Simulation summary

Compound  Symmetry  Case  Theory  Result
cubic SnCe  Pm$\bar{3}$m, No. 221  -  BLYP  DOS within ~0.2 eV of E$_F$ 4.000 states/eV per atom; average Fermi velocity 1.031 10⁵ m/s; spin polarisation in the vicinity of the Fermi level 67.22 %; highest spin moment of any atom 0.948 μB
MnPd3Ni4  I4/mmm  -  PBEsol  DOS within ~0.2 eV of E$_F$ 1.258 states/eV per atom; spin polarisation in the vicinity of the Fermi level -37.22 %; G$_{VRH}$ 87.73 GPa; aggregate Young's modulus Y (VRH) 229.3 GPa; single-crystal elastic constant C11 272.5 GPa; single-crystal elastic constant C12 158.3 GPa
orthorhombic NiFeB$_2$  Imma, No. 74  -  PBEsol  DOS within ~0.2 eV of E$_F$ 0.430 states/eV per atom; spin polarisation in the vicinity of the Fermi level -38.05 %; highest spin moment of any atom 0.806 μB
tetragonal Cu$_2$VGe  I4/mmm, No. 139  +2% uniaxial strain along [110]  SCAN  DOS within ~0.2 eV of E$_F$ 0.789 states/eV per atom; average Fermi velocity 3.728 10⁵ m/s
rhombohedral Sn$_4$SSe$_2$Te  R3m, No. 160  on the lattice of Ge4SSe2Te  HSE06  DOS within ~0.2 eV of E$_F$ 0.106 states/eV per atom
orthorhombic PtRu$_3$  Imm2, No. 44  -  PBEsol  DOS within ~0.2 eV of E$_F$ 1.062 states/eV per atom; average Fermi velocity 3.943 10⁵ m/s
tetragonal SnV$_2$  I4/mmm, No. 139  +3% biaxial strain in the (001) plane  BLYP  DOS within ~0.2 eV of E$_F$ 0.628 states/eV per atom; average Fermi velocity 3.040 10⁵ m/s
cubic Ag$_3$Pt  Pm$\bar{3}$m, No. 221  +1.2% shear strain between [001] and [110]  r2SCAN  DOS within ~0.2 eV of E$_F$ 0.255 states/eV per atom; average Fermi velocity 9.436 10⁵ m/s; strain energy 0.343 meV per atom; shear stress component 0.618 GPa
trigonal Zr$_3$TiC$_2$Pb$_2$  P3m1, No. 156  -  r2SCAN  DOS within ~0.2 eV of E$_F$ 0.449 states/eV per atom; G$_{VRH}$ 77.12 GPa; aggregate Young's modulus Y (VRH) 191.8 GPa; single-crystal elastic constant C11 236.1 GPa; single-crystal elastic constant C12 77.14 GPa; single-crystal elastic constant C13 68.56 GPa
orthorhombic In$_3$Nb$_5$  Cmmm, No. 65  on the lattice of Hf5In3  PBEsol  DOS within ~0.2 eV of E$_F$ 0.900 states/eV per atom
tetragonal Zn$_2$NiMn  I4/mmm, No. 139  at 3 GPa  OFR2  DOS within ~0.2 eV of E$_F$ 0.368 states/eV per atom; average Fermi velocity 5.462 10⁵ m/s; spin polarisation in the vicinity of the Fermi level -26.05 %; highest spin moment of any atom 3.432 μB
tetragonal Co$_5$Fe$_4$  I4/mmm, No. 139  -  HSE06  DOS within ~0.2 eV of E$_F$ 0.276 states/eV per atom; spin polarisation in the vicinity of the Fermi level -23.57 %; highest spin moment of any atom 3.244 μB
FeSCl  C2/m  -  LDA  DOS within ~0.2 eV of E$_F$ 0.725 states/eV per atom; spin polarisation in the vicinity of the Fermi level -22.24 %; highest spin moment of any atom 1.024 μB
Hf2CrMoN2  Amm2  -  HSE06  DOS within ~0.2 eV of E$_F$ 0.288 states/eV per atom; highest spin moment of any atom 2.836 μB
ScRh2PtB  P4/mmm  -  r2SCAN  DOS within ~0.2 eV of E$_F$ 0.052 states/eV per atom
tetragonal Mn$_4$W  I4/m, No. 87  -  BEEF-vdW  DOS within ~0.2 eV of E$_F$ 1.181 states/eV per atom; spin polarisation in the vicinity of the Fermi level 46.23 %; highest spin moment of any atom 1.312 μB
Ba3RuO6  C2/m  -  r2SCAN  DOS within ~0.2 eV of E$_F$ 0.500 states/eV per atom; spin polarisation in the vicinity of the Fermi level 100 %; highest spin moment of any atom 1.423 μB
Hf3AuN  Pm-3m  -  rVV10  DOS within ~0.2 eV of E$_F$ 0.561 states/eV per atom; G$_{VRH}$ 80.60 GPa; aggregate Young's modulus Y (VRH) 208.8 GPa; single-crystal elastic constant C11 311.4 GPa; single-crystal elastic constant C12 99.23 GPa; single-crystal elastic constant C44 66.99 GPa
tetragonal PtCrMo$_2$N  P4/mmm, No. 123  -  TPSS  DOS within ~0.2 eV of E$_F$ 0.752 states/eV per atom; spin polarisation in the vicinity of the Fermi level -3.90 %; highest spin moment of any atom 1.609 μB
tetragonal Ga$_3$Co$_4$Cr  P4/mmm, No. 123  at 12 GPa  HSE06  DOS within ~0.2 eV of E$_F$ 0.332 states/eV per atom; spin polarisation in the vicinity of the Fermi level 16.85 %; highest spin moment of any atom 1.787 μB
orthorhombic Ir$_4$MnMo$_3$  Cmmm, No. 65  on the lattice of V3MnIr4  optPBE-vdW  DOS within ~0.2 eV of E$_F$ 0.734 states/eV per atom; spin polarisation in the vicinity of the Fermi level -4.83 %; highest spin moment of any atom 2.398 μB
cubic CuCoIrW  F$\bar{4}$3m, No. 216  -  r2SCAN-L  DOS within ~0.2 eV of E$_F$ 0.511 states/eV per atom; average Fermi velocity 3.033 10⁵ m/s; spin polarisation in the vicinity of the Fermi level 75.37 %; highest spin moment of any atom 1.123 μB
trigonal V$_2$HfSSe$_5$  P3m1, No. 156  -  rev-vdW-DF2  DOS within ~0.2 eV of E$_F$ 0.522 states/eV per atom; spin polarisation in the vicinity of the Fermi level 54.82 %; highest spin moment of any atom 1.171 μB
tetragonal Nb$_4$Cr  I4/m, No. 87  -  r2SCAN  DOS within ~0.2 eV of E$_F$ 1.218 states/eV per atom